Q: What does PBEsol+U+V (U and V by linear response) give for Ni<sub>7</sub>O<sub>8</sub> [Fm-3m, no. 225] (element: Ni)?
A: The maximum local magnetic moment (PBEsol+U+V) is 1.68 μ_B.

Task: estimate the PBEsol+U+V (U and V by linear response) result for CrO<sub>2</sub>H<sub>2</sub> [C2/m, no. 12] (element: Cr).
Answer: maximum local magnetic moment (PBEsol+U+V) 3.12 μ_B

Task: estimate the PBEsol+U+V (U and V by linear response) result for double perovskite MoMnBa<sub>2</sub>O<sub>6</sub> (element: Mn).
Answer: maximum local magnetic moment (PBEsol+U+V) 4.22 μ_B

Q: What does PBEsol+U+V (U and V by linear response) give for Cu2CoO3 [Pmmn]?
A: The maximum local magnetic moment (PBEsol+U+V) is 2.57 μ_B.

Task: estimate the PBEsol+U+V (U and V by linear response) result for V<sub>2</sub>O<sub>3</sub>F [Pc, no. 7] (element: V).
Answer: maximum local magnetic moment (PBEsol+U+V) 1.49 μ_B

Q: What does PBEsol+U+V (U and V by linear response) give for MgFe(SO4)2 [C2/m] (element: Fe)?
A: The maximum local magnetic moment (PBEsol+U+V) is 3.45 μ_B.

Task: estimate the PBEsol+U+V (U and V by linear response) result for CoS2O7 [C2].
Answer: maximum local magnetic moment (PBEsol+U+V) 2.66 μ_B

Q: What does PBEsol+U+V (U and V by linear response) give for ScFeRbF<sub>6</sub> [I-4m2, no. 119] (element: Fe)?
A: The maximum local magnetic moment (PBEsol+U+V) is 3.43 μ_B.

Task: estimate the PBEsol+U+V (U and V by linear response) result for RaBaFe4O8 [P312] (element: Fe).
Answer: maximum local magnetic moment (PBEsol+U+V) 3.56 μ_B

Q: What does PBEsol+U+V (U and V by linear response) give for Ni2SnS4 [Cmmm] (element: Ni)?
A: The maximum local magnetic moment (PBEsol+U+V) is 1.49 μ_B.

Q: What does PBEsol+U+V (U and V by linear response) give for zincblende manganese sulfide (element: Mn)?
A: The maximum local magnetic moment (PBEsol+U+V) is 4.29 μ_B.

Q: What does PBEsol+U+V (U and V by linear response) give for FeSr<sub>2</sub>LiN<sub>2</sub> [P4<sub>2</sub>/mnm, no. 136] (element: Fe)?
A: The maximum local magnetic moment (PBEsol+U+V) is 2.60 μ_B.

Q: What does PBEsol+U+V (U and V by linear response) give for CrCoF<sub>6</sub> [P2<sub>1</sub>/c, no. 14] (element: Co)?
A: The maximum local magnetic moment (PBEsol+U+V) is 3.04 μ_B.

Task: estimate the PBEsol+U+V (U and V by linear response) result for CuMnF4 [I4/mcm] (element: Mn).
Answer: maximum local magnetic moment (PBEsol+U+V) 4.35 μ_B

Task: estimate the PBEsol+U+V (U and V by linear response) result for K3CoF6 [Fm-3m] (element: Co).
Answer: maximum local magnetic moment (PBEsol+U+V) 0.00 μ_B

Q: What does PBEsol+U+V (U and V by linear response) give for FeMgRb<sub>2</sub>F<sub>6</sub> [I4/mmm, no. 139] (element: Fe)?
A: The maximum local magnetic moment (PBEsol+U+V) is 3.40 μ_B.

Q: What does PBEsol+U+V (U and V by linear response) give for BaMnO2 [P21/c] (element: Mn)?
A: The maximum local magnetic moment (PBEsol+U+V) is 3.93 μ_B.

Task: estimate the PBEsol+U+V (U and V by linear response) result for hexagonal FeInO3 [P63/mmc] (element: Fe).
Answer: maximum local magnetic moment (PBEsol+U+V) 3.77 μ_B

Q: What does PBEsol+U+V (U and V by linear response) give for FeCuBaS<sub>3</sub> [Ama2, no. 40] (element: Fe)?
A: The maximum local magnetic moment (PBEsol+U+V) is 3.26 μ_B.

Task: estimate the PBEsol+U+V (U and V by linear response) result for ferric titanate (Fe<sub>2</sub>TiO<sub>5</sub>) [P-1, no. 2] (element: Fe).
Answer: maximum local magnetic moment (PBEsol+U+V) 3.96 μ_B

Q: What does PBEsol+U+V (U and V by linear response) give for Fe<sub>2</sub>Co<sub>2</sub>Li<sub>3</sub>O<sub>8</sub> [C2/m, no. 12] (element: Fe)?
A: The maximum local magnetic moment (PBEsol+U+V) is 3.91 μ_B.

Task: estimate the PBEsol+U+V (U and V by linear response) result for Mn<sub>2</sub>RbP<sub>2</sub>H [I4mm, no. 107] (element: Mn).
Answer: maximum local magnetic moment (PBEsol+U+V) 4.12 μ_B

Q: What does PBEsol+U+V (U and V by linear response) give for RhTeCl [C2/m, no. 12] (element: Rh)?
A: The maximum local magnetic moment (PBEsol+U+V) is 0.00 μ_B.

Task: estimate the PBEsol+U+V (U and V by linear response) result for FeB2O3F2 [Cm].
Answer: maximum local magnetic moment (PBEsol+U+V) 3.44 μ_B